DFT results

[HSE12s] Cu2ScMg (space group Fm-3m), tin atom occupying a magnesium lattice site (SnMg), 1-in-8 replacement: density of states within about 0.4 eV of the Fermi level = 0.492 states/eV per atom
[r2SCAN+rVV10] GaAl3N2P2 (space group P3m1), (11-20) surface, 8.7 Å film: ionization potential = 5.30 eV